Calculated properties

a-InGaZnO (In:Ga:Zn = 1:1:2), O atom (bonded to 1 In, 1 Ga and 1 Zn; 2.68 Å from the defect) at an O vacancy holding one H (charge +1; as H on metal; the missing O was bonded to 2 Ga and 1 Zn; nearest metals Ga at 1.8 Å, Ga at 2.1 Å, Ga at 3.2 Å, Zn at 3.4 Å and Zn at 3.4 Å) by LAK on r2SCAN geometries (remark: such values missed their lab check; a learned potential made the glass; includes a lasting rearrangement of the glass) → ¹⁷O C_Q -5.14 MHz
N-terminated rock-salt TaN(111) / C54 TiSi2(001) junction, listed from the bottom up, matched at 7:3 surface cells, strained by up to 0.3%, each crystal's close-packed rows turned from the last one's by 18°, with a the shortest axis and c the longest by GGA-PBEsol (remark: the same calculation in r2SCAN missed its lab check; an idealized interface) → W_adh for TaN (bottom)/TiSi2 (top) 1.75 J m-2
reaction Ru(C2H5)Cp(CO)* → Ru(C2H5)(CO)* + (Cp)* on Ru(10-15) by RPBE//rev-vdW-DF2 (remark: this method puts whole depositions too far uphill) → Δ_rE for separately adsorbed species -0.48 eV
amorphous In-Ga-Zn oxide (In:Ga:Zn = 2:2:1), Ga atom (bonded to 4 O; 2.48 Å from the defect) at interstitial H (charge +1; as a hydroxyl; nearest metals Ga at 2.3 Å, Ga at 2.5 Å, Zn at 2.6 Å, In at 2.7 Å and Zn at 3.2 Å) by HSE06 on r2SCAN geometries (remark: such values missed their lab check; a learned potential made the glass) → C_Q (e²qQ/h) of ⁷¹Ga -20.9 MHz